Within r²SCAN, Cu5 Sb1 (Cmmm) is found to have a field gradient Vzz (Sb) of 4.73 ×10²¹ V/m², a field gradient's asymmetry (Sb) of 0.22, a quadrupole coupling size (Sb) of 62.1 MHz and a highest NQR line (Sb) of 18.5 MHz. Within r²SCAN, MgZr2TiC (P4/mmm) is found to have a field gradient Vzz (Mg) of -0.28 ×10²¹ V/m², a field gradient's asymmetry (Mg) of 0.00, a quadrupole coupling size (Mg) of 1.34 MHz, a highest NQR line (Mg) of 0.402 MHz, a field gradient Vzz (Zr) of -20.5 ×10²¹ V/m² and a field gradient's asymmetry (Zr) of 0.03. Within r2SCAN+rVV10, Br1 Ce1 N1 (P4/nmm) is found to have a field gradient Vzz (Br) of -4.00 ×10²¹ V/m², a field gradient's asymmetry (Br) of 0.00, a quadrupole coupling size (Br) of 29.8 MHz and a highest NQR line (Br) of 14.9 MHz. N6 Na3 Pa2 Ta1 (C2/m) was studied in r²SCAN, where its field gradient Vzz (Pa) equals 68.0 ×10²¹ V/m², its field gradient's asymmetry (Pa) equals 0.02, its field gradient Vzz (Ta) equals 14.2 ×10²¹ V/m², its field gradient's asymmetry (Ta) equals 0.01, its quadrupole coupling size (Ta) equals 1087 MHz and its highest NQR line (Ta) equals 233 MHz. Within r²SCAN, Au3 Mg2 Sr1 (Cmcm) is found to have a field gradient Vzz (Sr) of -1.11 ×10²¹ V/m², a field gradient's asymmetry (Sr) of 0.96, a quadrupole coupling size (Sr) of 8.21 MHz, a highest NQR line (Sr) of 1.26 MHz, a field gradient Vzz (Mg) of 1.14 ×10²¹ V/m² and a field gradient's asymmetry (Mg) of 0.27. inverse perovskite Nd3SnN was studied in r2SCAN+rVV10, where its field gradient Vzz (Sn) equals 0.00 ×10²¹ V/m² and its field gradient Vzz (N) equals 0.00 ×10²¹ V/m². Within r²SCAN, Au1 Ni1 Sb2 (P-3m1) is found to have a field gradient Vzz (Ni) of -2.02 ×10²¹ V/m², a field gradient's asymmetry (Ni) of 0.00, a quadrupole coupling size (Ni) of 7.92 MHz, a highest NQR line (Ni) of 3.96 MHz, a field gradient Vzz (Sb) of 4.03 ×10²¹ V/m² and a field gradient's asymmetry (Sb) of 0.00. Ge3 Pd2 Sr2 (Cmcm) was studied in r²SCAN, where its field gradient Vzz (Pd) equals -2.86 ×10²¹ V/m², its field gradient's asymmetry (Pd) equals 0.89, its quadrupole coupling size (Pd) equals 45.6 MHz and its highest NQR line (Pd) equals 12.3 MHz. Within r²SCAN, AgNiTe (P4/nmm) is found to have a field gradient Vzz (Te) of -12.9 ×10²¹ V/m² and a field gradient's asymmetry (Te) of 0.00. Within r2SCAN+rVV10, Bi1 Cl6 Cs2 Tl1 (P2_1/c) is found to have a field gradient Vzz (Bi) of 1.70 ×10²¹ V/m², a field gradient's asymmetry (Bi) of 0.38, a quadrupole coupling size (Bi) of 17.4 MHz and a highest NQR line (Bi) of 2.86 MHz. Within r²SCAN, O1 S2 Sr3 (P-3m1) is found to have a field gradient Vzz (O) of -1.42 ×10²¹ V/m², a field gradient's asymmetry (O) of 0.00, a quadrupole coupling size (O) of 0.876 MHz, a highest NQR line (O) of 0.263 MHz, a field gradient Vzz (S) of 1.57 ×10²¹ V/m² and a field gradient's asymmetry (S) of 0.00. SrZn4Ga2 (Cmmm) was studied in r²SCAN, where its field gradient Vzz (Sr) equals 1.60 ×10²¹ V/m², its field gradient's asymmetry (Sr) equals 0.37, its quadrupole coupling size (Sr) equals 11.8 MHz, its highest NQR line (Sr) equals 1.94 MHz, its field gradient Vzz (Ga) equals 3.15 ×10²¹ V/m² and its field gradient's asymmetry (Ga) equals 0.22. Br6 Cs2 Na1 Tl1 (Fm-3m) was studied in r2SCAN+rVV10, where its field gradient Vzz (Cs) equals 0.00 ×10²¹ V/m², its field gradient Vzz (Na) equals 0.00 ×10²¹ V/m², its field gradient Vzz (Tl) equals 0.00 ×10²¹ V/m², its field gradient Vzz (Br) equals 28.9 ×10²¹ V/m², its field gradient's asymmetry (Br) equals 0.00 and its quadrupole coupling size (Br) equals 216 MHz. Within r2SCAN+U, Ga4 Li1 O8 V1 (C2/m) is found to have a field gradient Vzz (Li) of 0.119 ×10²¹ V/m², a field gradient's asymmetry (Li) of 0.10, a quadrupole coupling size (Li) of 0.116 MHz, a highest NQR line (Li) of 0.058 MHz, a field gradient Vzz (V) of -6.33 ×10²¹ V/m² and a field gradient's asymmetry (V) of 0.70. Ag7 Au3 Zn1 (P3m1) was studied in r²SCAN, where its field gradient Vzz (Zn) equals -0.62 ×10²¹ V/m², its field gradient's asymmetry (Zn) equals 0.00, its quadrupole coupling size (Zn) equals 1.83 MHz and its highest NQR line (Zn) equals 0.549 MHz. Within r²SCAN, Mg3 N6 Ti2 V1 (P-1) is found to have a field gradient Vzz (V) of -3.88 ×10²¹ V/m², a field gradient's asymmetry (V) of 0.43, a quadrupole coupling size (V) of 4.87 MHz and a highest NQR line (V) of 1.03 MHz.